Computed values

Compound; Case; Method; Remark; -1/-2 CTL referenced to the 4H-SiC VBM [eV]
interstitial carbon near the 4H-SiC(11-20)/SiO2 interface; 0.9 Å into the amorphous SiO2 from interface 1, bonded to 1 C + 2 Si at charge +2, bonded to 1 C + 2 Si at charge -2; DFT (r2SCAN); "one site in one model; includes a wider rearrangement of the stack; the defect moves or rebonds away from this site; not converged with the cell's size; the same calculation in HSE06 missed its lab check"; 2.48